{"compound": "BaZnGa", "space_group": "P63/mmc", "method": "TM", "remark": "doubtful: it includes the strain energy of another functional's geometry", "E_form [eV/atom]": -0.24}